We ran PBEsol on a (100)-oriented surface of PtNiGe$_2$ (#31) (film thickness 7.2 Å) and found that its nearest-neighbor distance averaged over all atoms is 2.383 Å, its z$_{max}$ − z$_{min}$ of the slab's atomic positions is 5.609 Å and its shortest interatomic distance d$_{min}$ is 2.306 Å.
We ran LDA on a film, in (100) orientation, of Ga$_2$O$_3$ (thickness ≈ 12 Å, Al substituted for the outermost Ga) and found that its nearest-neighbor distance averaged over all atoms is 1.841 Å, its thickness between the outermost atoms is 9.779 Å and its d$_{NN}$ between a substituted site and the rest of the film is 1.797 Å.